First-principles data

monoclinic Sc2O2IBr (space group #12); HSE06+D3; ΔEf: -2.90 eV/atom
rhombohedral Ca3Ni8Pd (space group #166); DFT (r2SCAN); ΔEf: -0.19 eV/atom
cubic ThS2 (space group #225); r2SCAN+rVV10; ΔEf: -2.32 eV/atom [observed: ThS2 (Pnma): formation enthalpy -626.3 kJ/mol, or -2.164 eV/atom (298 K)]
monoclinic NdTmSiO5 (space group #15); DFT (r2SCAN); ΔEf: -3.64 eV/atom
monoclinic Bi2MgS4 (space group #12); r2SCAN+rVV10; ΔEf: -0.79 eV/atom
ScRuSi (space group Pnma); DFT (PBEsol); ΔEf: -0.92 eV/atom
monoclinic Co2Ni3Al4 (space group #12); DFT (r2SCAN); ΔEf: -0.56 eV/atom
La2ZnO3S (space group R3m); DFT (r2SCAN); ΔEf: -2.92 eV/atom
tetragonal Tl2CaF4 (space group #139); r2SCAN+rVV10; ΔEf: -2.89 eV/atom
rhombohedral TbAl2C2H (space group #166); DFT (r2SCAN); ΔEf: -0.42 eV/atom
Pd2ZrIn (space group Fm-3m); DFT (r2SCAN); ΔEf: -0.75 eV/atom
orthorhombic IrTe2 (space group #62); DFT (r2SCAN); ΔEf: -0.33 eV/atom
Ra3BiN (space group Pm-3m); r2SCAN+rVV10; ΔEf: -0.80 eV/atom
schafarzikite-type ZnSb2O4; r2SCAN+D4; ΔEf: -1.51 eV/atom
monoclinic CaRhF5 (space group #15); DFT (r2SCAN); ΔEf: -2.82 eV/atom
monoclinic Na2MoO4 (space group #12); DFT (PBEsol); ΔEf: -2.04 eV/atom [observed: Na2MoO4 (Fd-3m): formation enthalpy -1468.1 kJ/mol, or -2.1737 eV/atom (298 K)]